r²SCAN predicts that trigonal NiCuMg in P3m1, No. 156 has a mean atomic volume of 13.2 Å³ per atom.